DFT results

formula, case, functional, remark, E_des of the etch product [eV]
"chlorinated monoclinic HfO2(-111), with 9.2 Cl per nm²", "reaction Hf(N2H4)* + 4 Cl* → Hf vacancy + HfCl4(N2H4)(g) at a top Hf atom (originally bonded to 4 O and 3 Cl), 1.31 nm² cell", ωB97M-V//r2SCAN+rVV10, not checked against measurements; includes the strain of a crowded layer; may include a rearrangement of the surface, 2.41
non-crystalline Al2O3 with 7.2 F atoms per square nanometre, "reaction Al(OCH3)2* + F* → Al vacancy + AlF(OCH3)2(g) at a top Al atom (originally bonded to 2 O and 2 F), 1.11 nm² cell", r2SCAN+rVV10, "not checked against measurements; one patch of a glass that a learned potential made; the surface is metastable, as it has a lower form", 3.67
glassy AlF3, "reaction Al(HCOO)2* + F* → Al vacancy + AlF(HCOO)2(g) at a top Al atom (originally bonded to 5 F), 1.39 nm² cell", ωB97M-V//r2SCAN+rVV10, not checked against measurements; a state may be metastable; one site of one small amorphous model, 4.11